Within r2SCAN+rVV10, a bilayer of H-MoSTe (S-Mo-Te from the bottom) on H-MoSTe (Te-Mo-S from the bottom) in AbA CbC stacking (sites lettered from the bottom, anions in capitals) (remark: not checked against measurements) is found to have an energy relative to AbA BaB stacking of -4.57 meV per unit cell, an interlayer spacing d (between the facing atomic planes) of 2.967 Å, an interlayer shear mode of rigid layers of 18.0 1/cm and a layer-breathing mode (LBM) frequency for rigid layers of 28.6 1/cm.